Computed values

low-density a-InGaZnO4 (ρ = 4.75 g/cm³), Zn atom (with a share of the trapped electrons; neighbours O at 1.91, 2.00 and 2.12 Å; nearest metal In at 2.63 Å; 4.03 Å from the defect) at interstitial H (charge -1; as a hydroxyl; nearest metals Zn at 2.4 Å, In at 2.7 Å, Ga at 3.0 Å, Zn at 3.4 Å and Zn at 4.0 Å); r²SCAN (remark: not checked against measurements; a learned potential made the glass; metals trap two of the electrons, and in HSE06 such forms are almost never as stable as charge +1; includes a lasting rearrangement of the glass; without the cell's charged background, about 0.2 eV higher per unit of positive charge; with the core hole its sign may differ); initial-state Zn 1s core-level binding energy shift relative to the Zn average in the defect-free film 0.48 eV; initial-state Zn 1s core-level shift (CLS) from the same atom's binding energy in the pristine structure 1.21 eV